Calculated properties

Crystal & System & Theory & Remark & Result \\
\hline
a-HfO2 (6.7 OH/nm²) & reaction O-H* + Ru(EtCp)2 → O-Ru(EtCp)* + EtCpH (Ru(EtCp)2 = bis(ethylcyclopentadienyl)ruthenium) at a full inhibitor layer of butylphosphonic acid (bound by BuPO3H2 + OH* → PC4H10O3* + H2O; 3.3 per nm²), 1.19 nm² supercell & r2SCAN+rVV10 & one patch of a glass that a learned potential made & Bader charge on the reacting O atom in the transition state -1.21 e; Bader charge on the reacting H atom in the transition state 0.09 e; Bader charge on the reacting Ru atom in the transition state 0.85 e; Bader charge on the reacting C atom in the transition state 0.05 e \\
OCH3-functionalized α-cristobalite SiO2(101) (4.9 groups nm⁻²) & reaction OMe* + SiMe3(NMe2) → NMe2* + SiMe3(OMe) (SiMe3(NMe2) = (dimethylamino)trimethylsilane), 1.63 nm² supercell & r2SCAN+rVV10 & - & Bader charge on the reacting O atom in the transition state -1.44 e; Bader charge on the reacting N atom in the transition state -1.44 e \\
a-Al2O3 (7.2 OH/nm²) & reaction C2H5S2* + H* → ethanedithiol at a full inhibitor layer of 1,2-ethanedithiol (bound by ethanedithiol + OH* → C2H5S2* + H2O; 2.7 per nm²), 1.11 nm² supercell & r2SCAN+rVV10 & one patch of a glass that a learned potential made; the reference surface relaxed to a lower form; the slab has a lower form & Bader charge on the reacting O atom in the transition state -1.59 e; Bader charge on the reacting H atom in the transition state 0.42 e \\